DFT results

| compound | space group | case | functional | remark | result |
|---|---|---|---|---|---|
| tungsten carbide | P-6m2, #187 | WC-type phase, compressed in the [2-1-10] direction under uniaxial stress conditions | DFT (r2SCAN) | - | strain energy (at 12% compressive strain) 424.4 meV/atom; strain energy (at 14% compressive strain) 609.5 meV/atom; strain energy (at 16% compressive strain) 838.2 meV/atom; strain energy (at 18% compressive strain) 1112.3 meV/atom; strain energy (at 20% compressive strain) 1416.7 meV/atom |
| cobalt monosilicide | P2_13, #198 | B20 structure, uniaxial tension along [100] | DFT (r2SCAN) | - | strain energy (at 1% tensile strain) 0.9 meV/atom; strain energy (at 2.5% tensile strain) 6.0 meV/atom; strain energy (at 5% tensile strain) 22.4 meV/atom; strain energy (at 7.5% tensile strain) 46.2 meV/atom; strain energy (at 10% tensile strain) 75.1 meV/atom; strain energy (at 12.5% tensile strain) 107.1 meV/atom |
| MoP | P-6m2 | WC-type structure, in shear on (0001) along [2-1-10], other stresses relaxed | DFT (r2SCAN) | past the first instability in r2SCAN | strain energy (at 24.5% shear strain) 379.6 meV/atom; strain energy (at 28% shear strain) 467.4 meV/atom; strain energy (at 31.5% shear strain) 554.0 meV/atom |
| cadmium sulphide | P6_3mc, #186 | hexagonal wurtzite, shear plane (10-10), shear direction [-12-10], cell otherwise free to deform | DFT (r2SCAN) | - | strain energy (at 21% shear strain) 49.3 meV/atom; strain energy (at 24.5% shear strain) 63.7 meV/atom; strain energy (at 26.3% shear strain) 71.4 meV/atom; strain energy (at 28% shear strain) 78.3 meV/atom; strain energy (at 29.8% shear strain) 85.4 meV/atom; strain energy (at 31.5% shear strain) 92.3 meV/atom |
| TiAl | P4/mmm | L10 structure, in shear on (001) along [110], other stresses relaxed | DFT (r2SCAN) | run without spin, though a magnetic state lies lower at the highest stress | strain energy (at 1.4% shear strain) 1.2 meV/atom; strain energy (at 3.5% shear strain) 7.6 meV/atom; strain energy (at 7% shear strain) 30.0 meV/atom; strain energy (at 10.5% shear strain) 65.8 meV/atom; strain energy (at 14% shear strain) 113.0 meV/atom; strain energy (at 17.5% shear strain) 169.1 meV/atom |
| zinc sulphide | P6_3mc, #186 | hexagonal wurtzite, tensile loading parallel to [2-1-10], cell otherwise free to deform | DFT (r2SCAN) | - | strain energy (at 1% tensile strain) 0.6 meV/atom; strain energy (at 2.5% tensile strain) 3.7 meV/atom; strain energy (at 5% tensile strain) 13.9 meV/atom; strain energy (at 7.5% tensile strain) 29.7 meV/atom; strain energy (at 10% tensile strain) 50.0 meV/atom; strain energy (at 12.5% tensile strain) 73.8 meV/atom |
| Ru2Al3 | I4/mmm, #139 | Os2Al3 structure, under uniaxial tensile stress along [110] | DFT (r2SCAN) | past the first instability in r2SCAN | strain energy (at 25% tensile strain) 486.0 meV/atom; strain energy (at 27.5% tensile strain) 553.7 meV/atom; strain energy (at 30% tensile strain) 620.6 meV/atom |
| zirconium dioxide | P2_1/c, #14 | baddeleyite-type, a < b < c setting, β = 99°, fully relaxed uniaxial tension in the [100] direction | DFT (r2SCAN) | - | strain energy (at 1% tensile strain) 0.8 meV/atom; strain energy (at 2.5% tensile strain) 5.1 meV/atom; strain energy (at 5% tensile strain) 20.9 meV/atom; strain energy (at 7.5% tensile strain) 46.8 meV/atom; strain energy (at 8.8% tensile strain) 63.3 meV/atom; strain energy (at 10% tensile strain) 81.8 meV/atom |
| Si3N4 | P31c | α-Si3N4-type structure, in shear on (11-20) along [0001], other stresses relaxed | DFT (r2SCAN) | the indices depend on the axes' setting, which may be turned 180° about c from the usual one | strain energy (at 1.4% shear strain) 0.9 meV/atom; strain energy (at 3.5% shear strain) 5.5 meV/atom; strain energy (at 7% shear strain) 21.9 meV/atom; strain energy (at 10.5% shear strain) 49.4 meV/atom; strain energy (at 14% shear strain) 87.7 meV/atom; strain energy (at 17.5% shear strain) 136.6 meV/atom |
| IrAl3 | P6_3/mmc, #194 | Na3As structure, under uniaxial tensile stress along [2-1-10] | DFT (r2SCAN) | - | strain energy (at 1% tensile strain) 0.6 meV/atom; strain energy (at 2.5% tensile strain) 3.9 meV/atom |
| cobalt aluminide | Pm-3m, #221 | tensile axis ∥ [110], all other σij = 0 | DFT (r2SCAN) | run without spin, though a magnetic state lies lower at the highest stress | strain energy (at 1% tensile strain) 1.1 meV/atom; strain energy (at 2.5% tensile strain) 7.3 meV/atom; strain energy (at 5% tensile strain) 28.5 meV/atom; strain energy (at 7.5% tensile strain) 61.4 meV/atom; strain energy (at 10% tensile strain) 104.0 meV/atom |
| zirconium mononitride | Fm-3m, #225 | sheared along [001] on (110), cell otherwise free to relax | DFT (r2SCAN) | - | strain energy (at 1.4% shear strain) 0.9 meV/atom; strain energy (at 3.5% shear strain) 5.9 meV/atom; strain energy (at 7% shear strain) 23.6 meV/atom; strain energy (at 10.5% shear strain) 54.1 meV/atom; strain energy (at 14% shear strain) 98.0 meV/atom; strain energy (at 17.5% shear strain) 155.3 meV/atom |
| germanium monotelluride | R3m, #160 | polar rhombohedral phase, uniaxial tensile stress along [10-1-1], lateral stresses relaxed | DFT (r2SCAN) | - | strain energy (at 7.5% tensile strain) 12.7 meV/atom; strain energy (at 8.8% tensile strain) 16.0 meV/atom; strain energy (at 10% tensile strain) 19.3 meV/atom; strain energy (at 12.5% tensile strain) 25.8 meV/atom |
| GaSb | F-43m | in tension along [221], other stresses relaxed | DFT (r2SCAN) | - | strain energy (at 1% tensile strain) 0.9 meV/atom; strain energy (at 2.5% tensile strain) 5.2 meV/atom; strain energy (at 5% tensile strain) 19.9 meV/atom; strain energy (at 7.5% tensile strain) 42.7 meV/atom; strain energy (at 10% tensile strain) 72.0 meV/atom; strain energy (at 12.5% tensile strain) 106.6 meV/atom |
| nickel disilicide | Fm-3m, #225 | CaF2-type, under uniaxial tensile stress along [100] | DFT (r2SCAN) | - | strain energy (at 15% tensile strain) 81.2 meV/atom; strain energy (at 17.5% tensile strain) 108.6 meV/atom; strain energy (at 20% tensile strain) 139.1 meV/atom; strain energy (at 22.5% tensile strain) 172.6 meV/atom; strain energy (at 25% tensile strain) 208.5 meV/atom; strain energy (at 27.5% tensile strain) 246.3 meV/atom |
| silicon | Fd-3m, #227 | ordered alloy with Se substituting for 1 of 16 Si atoms, neutral Si15Se supercell, space group R3m, (111)[11-2] shear, all other stress components relaxed | DFT (r2SCAN) | the structure may change to another form before the highest stress; the cell distorts with no load, and only one orientation of that was followed; a metastable form, as the cell has a lower one with no load | strain energy (at 12.2% shear strain) 29.7 meV/atom; strain energy (at 15.8% shear strain) 46.5 meV/atom; strain energy (at 19.2% shear strain) 67.0 meV/atom; strain energy (at 22.8% shear strain) 91.0 meV/atom; strain energy (at 26.2% shear strain) 118.3 meV/atom; strain energy (at 29.8% shear strain) 148.9 meV/atom |